ZnNi7P2 (space group I4/mmm)
functional: r2SCAN
heat of formation: -0.4 eV/atom

TaBSe (space group Cmcm)
functional: r²SCAN+rVV10
heat of formation: -0.5 eV/atom

BaLi2SiTe4 (space group I-42m)
functional: HSE06+D3
heat of formation: -1.0 eV/atom

CaSc2Te4 (space group P2/m)
functional: r²SCAN+rVV10
heat of formation: -1.6 eV/atom

Ho2Be2SiO7 (space group P-421m)
functional: r2SCAN
heat of formation: -3.5 eV/atom

MoKN2 (space group I-42d)
functional: r2SCAN
heat of formation: -0.5 eV/atom

MgCN2 (space group R-3m)
functional: r2SCAN
heat of formation: -0.8 eV/atom
experiment: formation enthalpy -60.3 kcal/mol (298 K)

CrRb2O4 (space group Pnma)
functional: r2SCAN
heat of formation: -2.1 eV/atom
experiment: formation enthalpy -338 kcal/mol, or -2.094 eV/atom (298 K)

Pt3La2Si (space group Pmc21)
functional: revTPSS
heat of formation: -1.0 eV/atom

CuRbSe4 (space group P212121)
functional: r²SCAN+rVV10
heat of formation: -0.5 eV/atom

Pd8Fe (space group I4/mmm)
functional: r2SCAN
heat of formation: -0.1 eV/atom

Ag19Cu21 (space group P1)
functional: r2SCAN
heat of formation: 0.1 eV/atom

HgSb2O6 (space group P-31m)
functional: r2SCAN
heat of formation: -1.3 eV/atom

RuLaSiN (space group P4/nmm)
functional: r2SCAN
heat of formation: -1.2 eV/atom

BaCu2GeS4 (space group P3121)
functional: HSEsol
heat of formation: -1.0 eV/atom

Sn5Ac (space group Immm)
functional: r2SCAN
heat of formation: -0.3 eV/atom